Simulation summary

r-BN, wavelength: 532 by at 532 nm, r2SCAN carried to HSE06's gap by Miller's rule => maximum phase-matched d_eff at 532 nm 11.70 pm/V, NLO FOM d²/n³ (phase-matched, 532 nm) 15.45 pm²/V², powder SHG coefficient at 532 nm 12.65 pm/V, maximum second-order NLO coefficient d with the second harmonic co-polarized with the 532 nm pump 18.29 pm/V
B4N4H3F3 (R3, #146), wavelength: 532 by at 532 nm, r2SCAN carried to HSE06's gap by Miller's rule => maximum phase-matched d_eff at 532 nm 4.01 pm/V, NLO FOM d²/n³ (phase-matched, 532 nm) 3.14 pm²/V², powder SHG coefficient at 532 nm 4.06 pm/V, NLO coefficient d at 532 nm for parallel fundamental and second-harmonic polarizations in the optimum orientation 5.88 pm/V